Computed values

A (11-20) slab of rhombohedral ordered AlP0.5Sb0.5 (R3m) (8.3 Å thin film) was studied in DFT (PBE), where its calculated band gap equals 0.95 eV.

Within DFT-LDA, rhombohedral CdS3Sn (R3m) (remark: doubtful: it includes the strain energy of another functional's geometry) is found to have an E_form of -0.41 eV per atom.

Within DFT (PBEsol), monoclinic ordered AgAl0.5Ga0.5SeTe (C2) is found to have a unit cell dimension a of 8.637 Å, a lattice parameter b of 11.54 Å, a cell parameter along the c axis of 6.036 Å, a calculated density of 5.591 g/cm^3, an average distance from each atom to its closest neighbor of 2.526 Å and an average bond length from Al to its 4 closest atoms of 2.519 Å.

Within hybrid DFT (HSE06), monoclinic ordered Sn0.5Ge0.5Bi2Te4 (Cm) (remark: doubtful: the step to a band edge, which was taken from another method's bands, may not hold here) is found to have a calculated band gap of 0.23 eV.

Within DFT (PBEsol), hexagonal TeZn (P6422) is found to have an E_form of -0.27 eV per atom. When TeZn (cubic, F-43m) is measured, the formation enthalpy is -120 kJ/mol.

Within DFT (PBEsol), the (11-20) surface of CdHgZnTe3 (P3m1) (6.7 Å film) is found to have a surface energy per unit area of 0.25 J m⁻².

A (110) slab of roquesite (CuInS2) (7.8 Å thin film) was studied in SCAN (remark: doubtful: it includes the strain energy of another functional's geometry), where its surface energy per unit area equals 0.53 J m⁻².

Within DFT (PBE), Nb substituting for W in WReO6 (P4/mmm) (1 in 4) is found to have an electronic density of states near the Fermi level (within about 0.4 eV) of 0.146 states/eV per atom.

Within DFT (PBE), Mn substituting for Fe (MnFe) in cubic Laves phase Fe2Lu (substitution level 1/16) is found to have a unit cell dimension a of 7.131 Å, an average distance from the impurity site to the 6 nearest atoms of 2.503 Å and a lattice volume change on a per-atom basis of -0.367 %.

Within HSE06+D3(BJ)-ATM, monoclinic MgO6Sn5 (Cm) is found to have a calculated widest DOS gap near the Fermi level EF of 1.289 eV and a calculated energy gap between occupied and unoccupied states of 1.289 eV.

A neutral W-on-Te antisite (WTe) (next to 3 W) in hexagonal ordered Mo0.5W0.5Te2 (P-6m2) (24-site supercell) was studied in DFT (PBE), where its largest atomic spin magnetic moment equals 0.000 μ_B.

Within PBE+D3(BJ), orthorhombic ordered Sc0.5Al0.5B5N6 (Imm2) (remark: doubtful) is found to have an orientationally averaged effective hole mass (harmonic average) of 2.372 m_e.

orthorhombic Nb2S4Se4SnW (Pmm2) was studied in PBE+D3(BJ), where its calculated density equals 6.295 g/cm^3, its average distance from each atom to its closest neighbor equals 2.522 Å, its unit cell dimension a equals 3.407 Å, its lattice parameter b equals 12.14 Å, its cell parameter along the c axis equals 5.948 Å and its average bond length from W to its 6 closest atoms equals 2.555 Å.

Within DFT (PBEsol), orthorhombic Mg2S3Sn (Immm) is found to have an E_form of -1.08 eV per atom.

Al substituting for Sn (AlSn) in cubic ordered Sn0.375Si0.125Ge0.5 (P-43m) (substitution level 1/12) was studied in PET-OMat-S (machine-learned potential), where its substitutional energy equals -0.08 eV.

Within vdW-DF-cx, a (001) slab of monoclinic AgAl3 (C2/m) (14.9 Å thin film) (remark: doubtful: it includes the strain energy of another functional's geometry) is found to have a surface energy per unit area of 1.09 J m⁻².

Within DFT (r2SCAN), a neutral As vacancy (site 1 of 2) in Mg6As2BiSb (C2) (30-atom cell) is found to have a total spin magnetic moment of the cell of 0.999 μ_B and a largest atomic spin magnetic moment of 0.071 μ_B.

Within DFT (PBE), a (001) slab of MnP-type SV (5.7 Å thin film) is found to have an electronic density of states near the Fermi level (within about 0.2 eV) of 0.872 states/eV per atom.

Within DFT (r2SCAN), a neutral Si-on-C antisite (SiC) in cubic C3GeSi4 (P-43m) (32-site supercell) (remark: doubtful) is found to have an electronic density of states near the Fermi level (within about 0.4 eV) of 0.084 states/eV per atom.

Within DFT (PBEsol), F substituting for O (FO) (next to 2 Nb and 1 Ru) in orthorhombic NbO4Ru (Cmmm) (substitution level 1/16) is found to have a unit cell dimension a of 6.434 Å, a lattice parameter b of 6.635 Å, a cell parameter along the c axis of 3.123 Å, an average distance from the impurity site to the 3 nearest atoms of 2.241 Å and a lattice volume change on a per-atom basis of 0.669 %.

rhombohedral AlO4ScZn (R3m) was studied in DFT (PBE), where its CBM effective mass equals 0.42 m_e.

Within rSCAN, GeSb2S2Te2 (R3m) (remark: doubtful: the gap is so narrow that the bands may be inverted) is found to have a CBM effective mass of 0.10 m_e.

L12 FeNi3 (Pm-3m) was studied in PW91, where its electronic density of states near the Fermi level (within about 0.2 eV) equals 0.791 states/eV per atom, its average band velocity magnitude at EF equals 3.018 10⁵ m/s, its spin polarization near the Fermi level equals -61.48 % and its largest atomic spin magnetic moment equals 2.801 μ_B. In experiments on it, the ordered moment is 2.97 μB (Cu3Au type, for Fe, ordered, neutron diffraction).

Within DFT (PBEsol), the (11-20) surface of TaWN2 (P3m1) (6.1 Å film) is found to have an E_vac − E_VBM of 3.96 eV.

Within HSE06@PBE, a (001) slab of monoclinic ordered Ge0.4Si0.6 (C2/m) (H-terminated 16.0 Å slab) is found to have an E_vac − E_VBM of 4.98 eV.

Within r2SCAN+rVV10, a neutral Li interstitial in YPaO4 (I41/amd) (24-atom cell) is found to have a largest atomic spin magnetic moment of 0.273 μ_B.

B substituting for C (BC) (site 2 of 3) in monoclinic C3Hf4N3Zr2 (Cm) (doped with 8.33% boron) was studied in DFT (r2SCAN), where its electronic density of states near the Fermi level (within about 0.4 eV) equals 0.195 states/eV per atom.

Within hybrid DFT (HSE06), a (010) slab of monoclinic HNaO (10.1 Å thin film) is found to have an E_vac − E_VBM of 5.29 eV.

Within PBE+D3, the (110) surface of SnGe (F-43m) (10.8 Å film, hydrogen-capped) is found to have a conduction band minimum below the vacuum level of 3.91 eV.

A neutral N self-interstitial (N_{i}) in trigonal In2LaN3 (P-3m1) (24-site supercell) was studied in DFT-LDA (remark: doubtful: the moment doesn't fit the electron count, so bands are partly filled on this k-mesh), where its calculated energy gap between occupied and unoccupied states equals 0.000 eV.

A neutral Si vacancy (site 3 of 3) in Ge3Si3N8 (Pm) (28-atom cell) was studied in DFT (PBE) (remark: doubtful), where its total spin magnetic moment of the cell equals 4 μ_B.

Hf substituting for Zr (HfZr) in rhombohedral C4Nb3Zr (R-3m) (substitution level 1/4) was studied in DFT (PBEsol), where its electronic density of states near the Fermi level (within about 0.4 eV) equals 0.332 states/eV per atom.